Si-Si bond cleavage in Si(OH)3-SiH3 (a cluster model of silicon) by OH⁻ in aqueous solution, 1 M etchant, 6 more waters treated explicitly, associative channel
functional: LC-ωPBE-D3(BJ)/SMD//B3LYP-D4
remark: this method missed its lab check
Gibbs energy of the reactant complex relative to the separated reactants (25 °C): -19.3 kJ/mol
Gibbs energy of the first transition state relative to the separated reactants (Si-O forms and H transfer, 25 °C): 38.6 kJ/mol
Gibbs energy of the first intermediate relative to the separated reactants (adduct, 25 °C): 16.5 kJ/mol
Gibbs energy of the second transition state relative to the separated reactants (Si-Si breaks, 25 °C): 31.3 kJ/mol
Gibbs energy of the second intermediate relative to the separated reactants (with the bond broken and a new group on the center, 25 °C): -7.5 kJ/mol
Gibbs energy of the third transition state relative to the separated reactants (H transfer, 25 °C): -0.4 kJ/mol